Relaxed structures from a DFT study of S on Pt's site at the 1/2⟨110⟩ 60° dislocation in Pt (Fm-3m)

They can include metastable forms and reference structures, such as a clean host or a free molecule. Learned potentials proposed many of the starting structures, and made any amorphous part.

The defect in the dipole's cell (Pt629S), relaxed in PBEsol with the first 423 atoms held:
630
Lattice="42.2779 0 -0.6929 1.1936 27.1104 0.6847 0 0 8.3149" pbc="T T T"
Pt 19.886 1.14 -0.294
Pt 40.86 10.074 -0.264
Pt 42.398 12.442 -0.335
Pt 14.929 1.365 -0.198
Pt 28.166 5.28 -0.194
Pt 23.306 5.441 -0.23
Pt 25.012 7.633 -0.173
Pt 39.349 7.726 -0.17
Pt 36.134 9.88 -0.16
Pt 41.211 3.319 -0.053
Pt 33.006 5.25 -0.098
Pt 37.839 5.403 -0.083
Pt 29.799 7.508 -0.136
Pt 34.577 7.553 -0.115
Pt 31.403 9.778 -0.118
Pt 26.667 9.852 -0.117
Pt 23.578 12.271 -0.046
Pt 20.491 14.74 0.061
Pt 22.11 16.962 0.119
Pt 6.497 8.136 0.16
Pt 19.104 19.406 0.208
Pt 20.867 21.591 0.25
Pt 3.283 10.302 0.276
Pt 1.832 7.935 0.397
Pt 19.376 26.111 0.375
Pt 3.902 3.552 0.641
Pt 0.425 5.613 0.55
Pt 2.385 1.282 0.67
Pt 5.384 5.79 0.67
Pt 7.409 1.505 0.841
Pt 22.359 1.022 1.047
Pt 17.409 1.259 1.143
Pt 24.053 3.176 1.091
Pt 40.049 12.33 1.115
Pt 12.444 1.446 1.191
Pt 19.124 3.394 1.151
Pt 9.064 3.68 1.159
Pt 30.59 5.237 1.244
Pt 25.738 5.352 1.16
Pt 20.866 5.542 1.173
Pt 15.929 5.752 1.247
Pt 27.405 7.556 1.227
Pt 22.625 7.728 1.214
Pt 41.734 7.829 1.162
Pt 38.498 9.97 1.181
Pt 14.135 3.605 1.255
Pt 35.419 5.313 1.308
Pt 40.266 5.507 1.277
Pt 10.762 5.854 1.346
Pt 32.19 7.507 1.269
Pt 36.963 7.631 1.253
Pt 17.899 7.949 1.26
Pt 13.284 8.148 1.343
Pt 29.034 9.793 1.27
Pt 33.769 9.811 1.255
Pt 24.306 9.941 1.27
Pt 19.616 10.17 1.302
Pt 25.925 12.167 1.324
Pt 42.171 1.156 1.377
Pt 38.747 3.204 1.353
Pt 8.763 8.133 1.436
Pt 14.958 10.408 1.369
Pt 21.236 12.392 1.36
Pt 16.558 12.638 1.411
Pt 22.828 14.614 1.423
Pt 2.049 26.11 1.411
Pt 7.009 26.345 1.436
Pt 10.299 10.499 1.458
Pt 11.866 12.784 1.473
Pt 18.149 14.861 1.467
Pt 13.451 15.044 1.499
Pt 8.742 15.061 1.545
Pt 19.773 17.083 1.526
Pt 15.062 17.283 1.539
Pt 10.327 17.362 1.539
Pt 7.154 19.589 1.536
Pt 3.893 21.74 1.505
Pt 8.726 21.892 1.52
Pt 5.439 24.047 1.453
Pt 5.625 10.413 1.583
Pt 7.17 12.741 1.56
Pt 4.032 14.919 1.631
Pt 5.595 17.263 1.58
Pt 21.477 19.298 1.577
Pt 2.381 19.417 1.591
Pt 16.719 19.502 1.596
Pt 11.931 19.631 1.558
Pt 13.566 21.857 1.617
Pt 10.327 24.161 1.561
Pt 4.186 8.041 1.68
Pt 0.937 10.184 1.742
Pt 2.468 12.557 1.679
Pt 18.426 21.693 1.653
Pt 20.14 23.853 1.695
Pt 15.229 24.049 1.711
Pt 21.849 25.993 1.715
Pt 11.971 26.372 1.709
Pt 16.908 26.219 1.792
Pt 2.878 5.714 1.933
Pt 1.406 3.435 2.005
Pt 4.893 1.414 2.082
Pt 6.46 3.672 2.175
Pt 42.398 12.442 2.437
Pt 19.886 1.14 2.478
Pt 9.943 1.492 2.474
Pt 21.594 3.28 2.498
Pt 23.306 5.441 2.541
Pt 40.859 10.074 2.507
Pt 14.929 1.365 2.573
Pt 16.637 3.508 2.587
Pt 28.166 5.28 2.577
Pt 18.411 5.65 2.59
Pt 8.079 5.824 2.644
Pt 29.799 7.508 2.636
Pt 25.012 7.633 2.599
Pt 39.349 7.726 2.602
Pt 20.252 7.835 2.617
Pt 36.134 9.88 2.612
Pt 41.211 3.319 2.719
Pt 11.615 3.668 2.662
Pt 33.006 5.25 2.674
Pt 37.839 5.403 2.688
Pt 13.394 5.828 2.683
Pt 34.577 7.553 2.657
Pt 15.576 8.061 2.684
Pt 31.403 9.778 2.654
Pt 26.667 9.852 2.654
Pt 21.955 10.049 2.667
Pt 17.285 10.295 2.717
Pt 23.578 12.271 2.726
Pt 11.017 8.177 2.773
Pt 12.629 10.482 2.798
Pt 18.898 12.518 2.77
Pt 14.214 12.732 2.826
Pt 20.491 14.74 2.833
Pt 2.986 23.939 2.84
Pt 4.534 26.236 2.789
Pt 6.497 8.136 2.932
Pt 7.97 10.47 2.898
Pt 9.519 12.784 2.899
Pt 15.803 14.967 2.87
Pt 11.096 15.078 2.904
Pt 22.11 16.962 2.891
Pt 17.423 17.193 2.923
Pt 7.96 17.331 2.938
Pt 12.695 17.344 2.923
Pt 4.767 19.512 2.939
Pt 9.541 19.634 2.925
Pt 6.312 21.83 2.886
Pt 11.142 21.902 2.95
Pt 7.883 24.131 2.87
Pt 9.486 26.403 2.935
Pt 3.283 10.302 3.048
Pt 4.817 12.664 3.001
Pt 6.387 15.004 2.968
Pt 3.231 17.173 3.01
Pt 19.104 19.406 2.98
Pt 14.325 19.58 2.967
Pt 20.867 21.591 3.021
Pt 15.994 21.783 3.035
Pt 12.779 24.121 3.044
Pt 1.679 14.814 3.077
Pt 17.681 23.958 3.103
Pt 19.376 26.111 3.147
Pt 1.832 7.935 3.169
Pt 14.443 26.308 3.173
Pt 0.425 5.613 3.322
Pt 2.385 1.282 3.441
Pt 3.902 3.552 3.412
Pt 5.385 5.79 3.442
Pt 7.409 1.505 3.613
Pt 22.359 1.022 3.818
Pt 17.409 1.259 3.915
Pt 24.053 3.176 3.863
Pt 19.124 3.394 3.923
Pt 9.064 3.68 3.931
Pt 25.738 5.352 3.931
Pt 20.866 5.543 3.944
Pt 41.734 7.829 3.933
Pt 40.049 12.33 3.886
Pt 12.444 1.446 3.963
Pt 14.135 3.605 4.027
Pt 30.59 5.237 4.016
Pt 40.266 5.507 4.048
Pt 15.929 5.752 4.018
Pt 32.19 7.507 4.04
Pt 27.405 7.556 3.998
Pt 36.963 7.631 4.025
Pt 22.625 7.728 3.986
Pt 17.9 7.949 4.032
Pt 29.034 9.793 4.042
Pt 33.769 9.811 4.026
Pt 24.306 9.941 4.042
Pt 38.498 9.97 3.953
Pt 42.171 1.156 4.149
Pt 38.747 3.204 4.125
Pt 35.419 5.313 4.079
Pt 10.763 5.854 4.118
Pt 13.284 8.148 4.114
Pt 19.616 10.17 4.074
Pt 14.958 10.408 4.14
Pt 25.925 12.167 4.095
Pt 21.236 12.392 4.132
Pt 8.763 8.133 4.208
Pt 10.299 10.499 4.23
Pt 16.558 12.638 4.183
Pt 11.866 12.784 4.245
Pt 22.828 14.614 4.195
Pt 18.149 14.861 4.239
Pt 5.439 24.047 4.225
Pt 2.049 26.11 4.182
Pt 7.009 26.345 4.208
Pt 7.17 12.741 4.331
Pt 13.451 15.044 4.271
Pt 8.742 15.061 4.316
Pt 19.773 17.083 4.298
Pt 15.062 17.283 4.311
Pt 10.327 17.362 4.311
Pt 21.477 19.298 4.349
Pt 7.153 19.589 4.308
Pt 11.931 19.631 4.33
Pt 3.893 21.74 4.277
Pt 8.726 21.892 4.292
Pt 10.327 24.161 4.332
Pt 5.625 10.413 4.355
Pt 2.468 12.557 4.45
Pt 4.032 14.919 4.403
Pt 5.595 17.263 4.352
Pt 2.381 19.417 4.362
Pt 16.719 19.502 4.367
Pt 18.426 21.693 4.425
Pt 13.566 21.857 4.389
Pt 4.186 8.041 4.452
Pt 0.937 10.184 4.514
Pt 20.14 23.853 4.467
Pt 15.229 24.049 4.482
Pt 21.849 25.992 4.487
Pt 11.971 26.372 4.48
Pt 16.908 26.219 4.564
Pt 2.878 5.714 4.705
Pt 1.406 3.435 4.777
Pt 4.894 1.414 4.854
Pt 6.46 3.672 4.947
Pt 19.886 1.14 5.25
Pt 9.943 1.492 5.246
Pt 42.398 12.442 5.208
Pt 14.929 1.365 5.345
Pt 21.594 3.28 5.27
Pt 28.166 5.28 5.349
Pt 23.306 5.441 5.313
Pt 40.859 10.074 5.279
Pt 16.638 3.508 5.359
Pt 11.615 3.668 5.433
Pt 33.006 5.25 5.445
Pt 18.412 5.65 5.362
Pt 8.079 5.824 5.416
Pt 29.799 7.508 5.408
Pt 25.012 7.633 5.37
Pt 34.577 7.553 5.428
Pt 39.349 7.726 5.373
Pt 20.252 7.835 5.389
Pt 31.403 9.778 5.425
Pt 26.667 9.852 5.426
Pt 36.134 9.88 5.384
Pt 21.955 10.049 5.439
Pt 41.211 3.319 5.491
Pt 37.839 5.403 5.46
Pt 13.394 5.828 5.455
Pt 15.576 8.061 5.456
Pt 11.017 8.177 5.545
Pt 17.285 10.295 5.489
Pt 23.578 12.271 5.498
Pt 18.898 12.518 5.542
Pt 12.629 10.482 5.569
Pt 14.214 12.732 5.597
Pt 20.491 14.74 5.604
Pt 15.803 14.967 5.641
Pt 2.986 23.939 5.612
Pt 7.883 24.131 5.642
Pt 4.534 26.236 5.56
Pt 6.497 8.136 5.703
Pt 7.97 10.47 5.67
Pt 9.519 12.784 5.67
Pt 6.387 15.004 5.739
Pt 11.096 15.078 5.675
Pt 22.11 16.962 5.663
Pt 17.423 17.193 5.695
Pt 7.96 17.331 5.71
Pt 12.695 17.344 5.695
Pt 4.767 19.512 5.711
Pt 9.541 19.634 5.697
Pt 14.325 19.58 5.739
Pt 6.312 21.83 5.658
Pt 11.142 21.902 5.722
Pt 9.486 26.403 5.706
Pt 3.283 10.302 5.819
Pt 4.817 12.664 5.772
Pt 1.679 14.814 5.848
Pt 3.231 17.173 5.782
Pt 19.104 19.406 5.751
Pt 20.867 21.591 5.793
Pt 15.994 21.783 5.807
Pt 12.779 24.121 5.815
Pt 1.832 7.935 5.94
Pt 17.68 23.958 5.875
Pt 19.376 26.111 5.919
Pt 14.443 26.308 5.944
Pt 0.425 5.613 6.093
Pt 2.385 1.282 6.213
Pt 3.902 3.552 6.184
Pt 5.385 5.79 6.213
Pt 7.409 1.505 6.384
Pt 22.359 1.022 6.59
Pt 24.053 3.176 6.634
Pt 17.409 1.259 6.687
Pt 12.444 1.446 6.735
Pt 19.124 3.394 6.695
Pt 9.064 3.68 6.702
Pt 25.738 5.352 6.703
Pt 20.866 5.543 6.716
Pt 41.734 7.829 6.705
Pt 38.498 9.97 6.725
Pt 40.049 12.33 6.658
Pt 14.135 3.605 6.798
Pt 30.59 5.237 6.788
Pt 40.266 5.507 6.82
Pt 15.929 5.752 6.79
Pt 32.19 7.507 6.812
Pt 27.405 7.556 6.77
Pt 36.963 7.631 6.797
Pt 22.625 7.728 6.758
Pt 17.9 7.949 6.803
Pt 29.034 9.793 6.814
Pt 33.769 9.811 6.798
Pt 24.306 9.941 6.814
Pt 19.616 10.17 6.846
Pt 42.171 1.156 6.921
Pt 38.747 3.204 6.897
Pt 35.419 5.313 6.851
Pt 10.762 5.854 6.889
Pt 13.284 8.148 6.886
Pt 14.958 10.408 6.912
Pt 25.925 12.167 6.867
Pt 21.236 12.392 6.904
Pt 8.763 8.133 6.98
Pt 10.299 10.499 7.002
Pt 16.558 12.638 6.954
Pt 11.866 12.784 7.017
Pt 22.828 14.614 6.966
Pt 18.149 14.861 7.011
Pt 13.451 15.044 7.042
Pt 3.893 21.74 7.048
Pt 5.439 24.047 6.996
Pt 2.049 26.11 6.954
Pt 7.009 26.345 6.979
Pt 5.625 10.413 7.126
Pt 7.17 12.741 7.103
Pt 8.742 15.061 7.088
Pt 19.773 17.083 7.07
Pt 5.595 17.263 7.123
Pt 15.062 17.283 7.083
Pt 10.327 17.362 7.083
Pt 21.477 19.298 7.12
Pt 2.381 19.417 7.134
Pt 16.719 19.502 7.139
Pt 7.153 19.589 7.08
Pt 11.931 19.631 7.101
Pt 8.726 21.892 7.063
Pt 10.327 24.161 7.104
Pt 4.186 8.041 7.224
Pt 2.468 12.557 7.222
Pt 4.032 14.919 7.174
Pt 18.426 21.693 7.196
Pt 13.566 21.857 7.16
Pt 20.14 23.853 7.239
Pt 0.937 10.184 7.286
Pt 15.229 24.049 7.254
Pt 21.849 25.992 7.259
Pt 16.908 26.219 7.336
Pt 11.971 26.372 7.252
Pt 1.406 3.435 7.549
Pt 2.878 5.714 7.477
Pt 4.893 1.414 7.625
Pt 6.46 3.672 7.718
Pt 9.943 1.492 8.018
Pt 21.594 3.28 8.042
Pt 16.637 3.508 8.131
Pt 18.411 5.65 8.134
Pt 11.615 3.668 8.205
Pt 8.079 5.824 8.187
Pt 13.393 5.828 8.227
Pt 20.252 7.835 8.16
Pt 15.576 8.061 8.227
Pt 21.955 10.049 8.211
Pt 11.017 8.177 8.317
Pt 17.285 10.295 8.261
Pt 12.629 10.482 8.341
Pt 18.898 12.518 8.314
Pt 4.533 26.236 8.332
Pt 7.97 10.47 8.442
Pt 14.214 12.732 8.369
Pt 9.519 12.784 8.442
Pt 15.803 14.967 8.413
Pt 11.096 15.078 8.447
Pt 6.312 21.83 8.429
Pt 2.986 23.939 8.384
Pt 7.883 24.131 8.414
Pt 4.817 12.664 8.544
Pt 6.387 15.004 8.511
Pt 17.423 17.193 8.467
Pt 7.96 17.331 8.482
Pt 12.695 17.344 8.467
Pt 4.767 19.512 8.483
Pt 9.541 19.634 8.468
Pt 14.325 19.58 8.511
Pt 11.142 21.902 8.493
Pt 9.485 26.403 8.478
Pt 1.679 14.814 8.62
Pt 3.231 17.173 8.554
Pt 15.994 21.783 8.578
Pt 17.68 23.958 8.647
Pt 12.779 24.121 8.587
Pt 14.443 26.308 8.716
Pt 24.829 0.917 -0.369
Pt 26.507 3.085 -0.275
Pt 29.775 0.753 -0.217
Pt 37.701 12.224 -0.215
Pt 34.567 14.385 -0.153
Pt 31.404 2.981 -0.115
Pt 28.275 12.092 -0.079
Pt 32.987 12.072 -0.127
Pt 29.857 14.345 -0.06
Pt 31.428 16.611 -0.057
Pt 34.736 0.822 -0.005
Pt 39.696 1.037 0.009
Pt 36.293 3.104 -0.031
Pt 25.168 14.497 0.008
Pt 26.767 16.732 0.044
S 32.969 21.25 0.02
Pt 28.444 18.99 0.062
Pt 30.699 21.249 0.113
Pt 23.825 19.182 0.154
Pt 25.778 21.387 0.161
Pt 22.611 23.742 0.265
Pt 29.308 25.686 0.262
Pt 32.742 23.5 0.451
Pt 34.371 25.671 0.644
Pt 39.361 25.871 0.743
Pt 36.366 21.354 0.794
Pt 37.831 23.608 0.776
Pt 42.799 23.822 0.775
Pt 41.3 21.533 0.856
Pt 27.295 0.824 1.046
Pt 39.89 19.215 1.003
Pt 41.609 14.704 1.057
Pt 38.445 16.852 1.127
Pt 28.958 3.009 1.185
Pt 35.346 12.132 1.22
Pt 36.918 14.48 1.177
Pt 35.228 18.985 1.213
Pt 32.252 0.748 1.308
Pt 33.845 3.019 1.331
Pt 30.629 12.055 1.288
Pt 32.21 14.333 1.284
Pt 33.773 16.624 1.264
Pt 37.217 0.925 1.4
Pt 27.509 14.402 1.363
Pt 29.091 16.643 1.384
Pt 30.712 18.917 1.397
Pt 24.441 16.839 1.471
Pt 26.148 19.076 1.496
Pt 28.263 21.312 1.512
Pt 23.311 21.485 1.596
Pt 30.133 23.485 1.586
Pt 25.095 23.632 1.593
Pt 26.812 25.772 1.615
Pt 0.869 17.07 1.679
Pt 31.824 25.641 1.851
Pt 33.86 21.264 2.094
Pt 35.327 23.516 2.07
Pt 36.872 25.765 2.115
Pt 41.846 25.988 2.119
Pt 40.333 23.713 2.176
Pt 42.272 19.315 2.326
Pt 38.867 21.438 2.256
Pt 24.826 0.917 2.402
Pt 40.792 16.964 2.438
Pt 26.505 3.086 2.496
Pt 39.264 14.591 2.504
Pt 37.537 19.113 2.482
Pt 29.766 0.76 2.554
Pt 32.986 12.07 2.645
Pt 37.7 12.226 2.556
Pt 34.568 14.376 2.621
Pt 36.111 16.726 2.59
Pt 31.403 2.983 2.658
Pt 36.292 3.102 2.74
Pt 28.274 12.089 2.693
Pt 29.856 14.342 2.714
Pt 31.424 16.602 2.719
Pt 32.939 18.89 2.696
Pt 34.728 0.814 2.765
Pt 39.696 1.038 2.781
Pt 25.167 14.497 2.781
Pt 26.766 16.729 2.817
Pt 28.439 18.993 2.837
Pt 23.825 19.183 2.926
Pt 30.967 21.28 2.879
Pt 25.773 21.384 2.936
Pt 1.465 21.636 2.912
Pt 27.592 23.536 2.935
Pt 22.608 23.742 3.037
Pt 29.296 25.688 3.04
Pt 24.326 25.877 3.042
Pt 32.728 23.416 3.272
Pt 34.341 25.651 3.416
Pt 42.805 23.825 3.548
Pt 39.366 25.875 3.515
Pt 36.394 21.362 3.583
Pt 41.317 21.532 3.631
Pt 37.853 23.611 3.552
Pt 27.29 0.829 3.818
Pt 41.608 14.704 3.829
Pt 39.895 19.213 3.777
Pt 36.919 14.473 3.949
Pt 38.449 16.851 3.897
Pt 28.956 3.012 3.956
Pt 35.346 12.126 3.991
Pt 33.772 16.623 4.041
Pt 35.206 19.012 3.982
Pt 32.25 0.743 4.078
Pt 33.845 3.017 4.101
Pt 30.628 12.057 4.06
Pt 32.209 14.334 4.059
Pt 27.511 14.404 4.135
Pt 37.215 0.924 4.172
Pt 29.093 16.655 4.156
Pt 24.44 16.838 4.243
Pt 30.701 18.956 4.168
Pt 26.147 19.076 4.268
Pt 28.328 21.318 4.271
Pt 30.143 23.464 4.348
Pt 23.307 21.485 4.37
Pt 25.091 23.631 4.366
Pt 26.804 25.775 4.388
Pt 0.869 17.071 4.451
Pt 31.806 25.642 4.602
Pt 33.88 21.311 4.858
Pt 35.33 23.521 4.858
Pt 36.868 25.764 4.885
Pt 41.844 25.987 4.892
Pt 38.871 21.435 5.024
Pt 40.331 23.711 4.95
Pt 42.273 19.316 5.1
Pt 24.827 0.918 5.175
Pt 40.792 16.964 5.21
Pt 29.769 0.757 5.326
Pt 26.506 3.087 5.269
Pt 37.701 12.222 5.328
Pt 39.263 14.591 5.277
Pt 36.114 16.713 5.346
Pt 37.531 19.116 5.252
Pt 31.404 2.981 5.429
Pt 32.987 12.07 5.418
Pt 34.567 14.376 5.391
Pt 34.73 0.816 5.536
Pt 36.293 3.104 5.511
Pt 28.274 12.091 5.465
Pt 29.858 14.349 5.486
Pt 31.426 16.625 5.489
Pt 32.945 18.949 5.467
Pt 39.694 1.036 5.552
Pt 25.168 14.496 5.552
Pt 26.766 16.73 5.588
Pt 28.438 18.995 5.605
Pt 31.084 21.286 5.601
Pt 23.826 19.183 5.697
Pt 25.786 21.386 5.699
Pt 1.467 21.636 5.685
Pt 27.6 23.541 5.698
Pt 22.61 23.742 5.81
Pt 29.296 25.692 5.805
Pt 24.326 25.878 5.815
Pt 32.755 23.437 6.012
Pt 34.349 25.657 6.194
Pt 37.816 23.593 6.323
Pt 42.799 23.822 6.321
Pt 39.357 25.867 6.286
Pt 36.315 21.342 6.351
Pt 41.307 21.531 6.407
Pt 39.89 19.216 6.548
Pt 27.296 0.825 6.591
Pt 41.609 14.704 6.601
Pt 28.957 3.01 6.728
Pt 36.919 14.475 6.723
Pt 38.444 16.852 6.668
Pt 35.234 18.985 6.736
Pt 32.254 0.747 6.849
Pt 30.629 12.057 6.831
Pt 35.346 12.132 6.764
Pt 32.211 14.343 6.826
Pt 33.773 16.641 6.803
Pt 37.215 0.922 6.943
Pt 33.846 3.018 6.873
Pt 27.51 14.403 6.906
Pt 29.093 16.652 6.926
Pt 30.708 18.951 6.93
Pt 24.441 16.839 7.015
Pt 26.148 19.077 7.039
Pt 28.284 21.316 7.025
Pt 23.317 21.486 7.139
Pt 30.153 23.473 7.091
Pt 25.099 23.633 7.137
Pt 0.869 17.071 7.223
Pt 26.81 25.775 7.161
Pt 31.817 25.643 7.37
Pt 35.285 23.464 7.621
Pt 40.317 23.708 7.718
Pt 36.868 25.763 7.655
Pt 41.842 25.985 7.663
Pt 38.83 21.438 7.787
Pt 42.271 19.315 7.871
Pt 39.264 14.593 8.048
Pt 40.79 16.965 7.981
Pt 37.528 19.111 8.023
Pt 36.109 16.729 8.128
Pt 32.991 18.935 8.203
Pt 1.464 21.636 8.456
Pt 27.609 23.539 8.471
Pt 24.328 25.878 8.586
